Calculated properties

According to HSE06 hybrid DFT, the (010) surface of AlGa₃SeTe₅ (Cm, no. 8) (8.3 Å film) has an EA of 3.76 eV.
At the Stillinger-Weber (force field) level, the (10-10) surface of Zn3S2Se (P31m) (11.5 Å film) shows a γ_surf of 1.06 J/m2.
At the BLYP level, AgY₂Se (Cmcm, no. 63) (remark: doubtful: it includes the strain energy of another functional's geometry) shows an enthalpy of formation of -1.07 eV/atom.
According to HISS, Cu₈Pt₆CoFe (P1̄, no. 2) has a DOS within ~0.4 eV of EF of 0.231 states/eV per atom, a spin polarization near the Fermi level of -1.20 % and a highest spin magnetic moment among all atomic sites of 3.526 μB.
At the HSE06 hybrid DFT level, the (112̄0) surface of K₃Cl₂I (P3̄m1, no. 164) (11.4 Å film) shows a mean nearest-neighbor separation of 3.168 angstrom, a film thickness (nucleus to nucleus) of 10.04 angstrom and a minimum nearest-neighbour distance of 3.072 angstrom.
At the r2SCAN-L level, the (11-20) surface of BaNiGa2 (R-3m) (10.4 Å film) (remark: doubtful) shows a DOS within ~0.2 eV of EF of 0.914 states/eV per atom.
At the r2SCAN meta-GGA level, Au substituting for Cu in GaCu₄La (F4̄3m, no. 216) (1 in 16) shows a calculated highest occupied to lowest unoccupied eigenvalue gap of 0.100 eV.
According to DFT (PBEsol), the (100) surface of In₅AsSb₄ (I4̄, no. 82) (10.2 Å film) (remark: doubtful: the cells may differ in a second way, such as a distortion that only some of them made, so their differences needn't come from the stated change) has a γ_surf of 0.55 J/m2.
At the DFT (PBEsol) level, Cl substituting for Ge in FeSi-type RuGe (1 in 16) shows a calculated highest occupied to lowest unoccupied eigenvalue gap of 0.000 eV.
At the HSE06 hybrid DFT level, In substituting for Sr in SnSr₂O₄ (Cmce, no. 64) (1 in 8) shows a lattice constant a of 5.736 angstrom, a lattice parameter b of 12.48 angstrom, a c lattice constant of 5.808 angstrom and a lattice volume change on a per-atom basis of 0.231 %.
According to HSE06 hybrid DFT, a neutral N vacancy in CoCNO₂H₅Cl₂ (C2/c, no. 15) (48-atom cell) has a calculated highest occupied to lowest unoccupied eigenvalue gap of 0.881 eV, a net spin magnetic moment per cell of 11 μB and a highest spin magnetic moment among all atomic sites of 2.666 μB.
According to DFT (PBEsol), Mg substituting for Ge (4-fold site) in Al₆Ge₅ (R3̄c, no. 167) (1 in 20) has a substitution energy of 1.68 eV.
At the PET-OMAD-S (machine-learned potential) level, In₄TeS (C2/m, no. 12) shows a volume per atom of 26.6 Å^3/atom.
According to HSE06 hybrid DFT, a neutral Ni vacancy in GaNi₂Y (P6₃/mmc, no. 194) (32-atom cell) has a DOS within ~0.4 eV of EF of 0.448 states/eV per atom.
At the DFT-LDA level, FeMo₂Ta₃ (P4/mmm, no. 123) shows a net spin moment of 0.10 μB/atom.
According to DFT (PBEsol), In substituting for Te in Rb2TeCl6 (I4/m) (1 in 4) (remark: doubtful) has a net spin magnetic moment per cell of 0.218 μB and a highest spin magnetic moment among all atomic sites of 0.014 μB.
At the MVS level, TaLi₇O₆ (R3, no. 146) shows a calculated largest energy gap near the Fermi level of 5.356 eV and a calculated highest occupied to lowest unoccupied eigenvalue gap of 5.356 eV.
According to DFT (PBEsol), Ca₂H₃Br (P3̄m1, no. 164) has a bulk modulus of 46 GPa.
At the r2SCAN meta-GGA level, the neutral Hf self-interstitial in HfMgO₃ (R3̄, no. 148) (40-atom cell) shows a net spin magnetic moment per cell of 2 μB.
At the vdW-DF3-opt1 level, V3AsN (Cmcm) (remark: doubtful: it includes the strain energy of another functional's geometry) shows an enthalpy of formation of -0.87 eV/atom.
At the vdW-DF-cx level, HfZrCSb (P-3m1) shows a DOS within ~0.4 eV of EF of 0.470 states/eV per atom.
According to r2SCAN meta-GGA, Zn substituting for Ge in Co₅Ge₃ (P6₃/mcm, no. 193) (1 in 12) has a DOS within ~0.4 eV of EF of 0.505 states/eV per atom, a spin polarization near the Fermi level of -38.45 %, a net spin magnetic moment per cell of 24.34 μB and a highest spin magnetic moment among all atomic sites of 1.550 μB.
According to r2SCAN meta-GGA, the (100) surface of RuCo2Cu (I-4m2) (5.3 Å film) has a WF of 4.54 eV.
At the r2SCAN meta-GGA level, Pd substituting for Au in BaMg2Au (R3m) (1 in 8) shows a substitution energy of 0.18 eV.